MgCdHg3Te5 (Imm2), (010) slab, 6.9 Å thick film by r²SCAN => surface energy γ 0.24 J m-2